DFT results

With PBE, we obtain for rhombohedral PbSn in R3̄m, #166 (+3% biaxial strain in the (10-10) plane) a strain normal to the (10-10) plane of -3.856 %.
With PBEsol, we obtain for delafossite CuInO2 in R-3m (-1% biaxial strain in the (10-10) plane) a strain normal to the (10-10) plane of 1.054 %.
Calculations on rhombohedral zinc germanium nitride in R3̄m, #166 (+0.5% biaxial strain in the (10-10) plane) with PBEsol yield a strain normal to the (10-10) plane of -0.278 %.
With rev-vdW-DF2, we obtain for rhombohedral BaC₂F₂O₆Pb₂ in R3̄m, #166 (-2.25% biaxial strain in the (10-10) plane) a strain normal to the (10-10) plane of 1.922 %.